Computed values

Q: What does TASK give for oxygen-vacancy–sulfur complex near the interface of an amorphous SiO2 film on amorphous InGaZnO4 (1.3 Å into the a-InGaZnO4 from interface 1) (remark: one site in one model; shallow levels aren't counted; includes a wider rearrangement of the stack)?
A: The stable charge state at the a-InGaZnO4 VBM is 4 e and the equilibrium charge state at EF = EC in a-InGaZnO4 is 0.00 e.

Q: What does HSE give for N on O's site near the interface of amorphous Al2O3 on amorphous InGaZnO4 (2.7 Å into the amorphous InGaZnO4 from interface 2) (remark: one site in one model; shallow levels aren't counted; includes a wider rearrangement of the stack)?
A: The stable charge state at the a-InGaZnO4 VBM is 3 e and the equilibrium charge state at EF = EC in a-InGaZnO4 is -1 e.